First-principles data

Compound; Space group; Functional; Result
hexagonal LaAgHg; P-6m2, No. 187; r²SCAN; "mean Bader basin volume (La) 23.4 Å³; mean Bader basin volume (Ag) 24.5 Å³; mean Bader basin volume (Hg) 28.1 Å³"
monoclinic CsRbSnTeS2; C2/m, No. 12; r2SCAN+rVV10; distance to the next valence band 0.17 eV
orthorhombic SrNi5Si3; Cmcm, No. 63; HSE06; theoretical band gap 0.00 eV
orthorhombic ScZr2Au; Immm, No. 71; r²SCAN; sizes of spin moments (with spin-orbit coupling, Zr) 0.26 μB